Formula	Symmetry	Case	Functional	Density of states N(E) averaged over approximately E_F ± 0.2 eV [states/eV per atom]
BaAgZn6	P4/mmm	-	HSE06 hybrid DFT	0.378
VS2 (vanadium disulfide)	P42/mnm, tetragonal	strained +1.12% in shear between [001] and [110]	DFT-LDA	0.869
Cu4AgIr3	Pmm2, orthorhombic	-	HSE06 hybrid DFT	0.458
Ba4SiGe3	Cm	-	DFT (PBEsol)	0.354